DFT results

We ran HSE on CmAt3 (R-3, No. 148) and found that its calculated energy gap is 3.25 eV. We ran r²SCAN on Rh9LaBa2 (R-3m, No. 166) and found that its incompressibility is 124 GPa. When Er2H2I3Cl (P3m1) is calculated with HSE (remark: 4f levels left out), the calculated energy gap is 3.97 eV. When Ir3ZrB2 (P6/mmm, No. 191) is calculated with r²SCAN, the free-carrier plasma energy without interband screening is 4.93 eV, the smallest eigenvalue of the unscreened plasma frequency tensor is 3.46 eV, the energy of the lowest-lying plasmon is 10.17 eV, the αs (opaque sample) is 44 %, the fraction of daylight transmitted by a 10-nm-thick film is 21 % and the width of the hyperbolic frequency range is 0.25 eV.